With r2SCAN, we obtain for a neutral Mg vacancy (V(Mg)) (next to 4 S) in trigonal MgZn2S2Se (P3m1, trigonal) (48-atom supercell) a mean outward shift of the defect site's first shell of neighbours of 0.010 Å and a largest shift of a host atom of 0.059 Å.